First-principles data

rVV10 predicts that MoRu$_3$Ti$_4$ in P4/mmm has a density of states within about 0.2 eV of the Fermi level of 0.625 states/eV per atom. DSH+SOC gives Cd4SSeTe2 in R3m (+1% biaxial strain in the (0001) plane, other dimensions held) a computed smallest direct gap of 0.920 eV. r²SCAN gives NiAs-type ScTe a lowest optical phonon at the zone centre (negative if imaginary) of 119.4 cm⁻¹. HISS gives TaSi2 in Fddd a lowest optical phonon at the zone centre (negative if imaginary) of 160.2 cm⁻¹. LDA predicts that MoSnTi$_2$ in Cmcm has a density of states within about 0.2 eV of the Fermi level of 0.481 states/eV per atom. optB88-vdW predicts that AgSeTeY in Cmm2 has a formation energy of -1.14 eV/atom. HSE06 gives HfIr in P4/mmm a volume of 17.3 Å³/atom. GGA-PBEsol gives NbTaW$_3$ in I4mm a resistivity times mean free path, ρλ (in the basal plane) of 7.392 10⁻¹⁶ Ω m², a resistivity times mean free path, ρλ (along c) of 10.59 10⁻¹⁶ Ω m², a Poisson's ratio (Hill average) of 0.320, a longitudinal speed of sound in a polycrystal of 4.981 km/s, a transverse speed of sound in a polycrystal of 2.561 km/s and an elastic Debye temperature of 336.6 K. GGA-PBEsol gives MoRuV$_6$ in P4/mmm a lowest optical phonon at the zone centre (negative if imaginary) of 153.3 cm⁻¹, a resistivity from phonons at 300 K (in the basal plane) of 9.736 μΩ cm, a resistivity from phonons at 300 K (along c) of 9.512 μΩ cm, an electron-phonon coupling constant λ of 0.366 and an electrons' mean free path at 300 K of 7.187 nm. evGW0@r2SCAN predicts that HgP$_2$Rb$_4$ in R-3m has a computed smallest direct gap of 1.904 eV. r2SCAN+D3(BJ) gives Br$_3$HgLi in C2/m a volume of 28.9 Å³/atom. r²SCAN predicts that Mg$_3$Rh$_2$Sc$_3$ in P-62m has a resistivity at 300 K of 36.5 μΩ cm.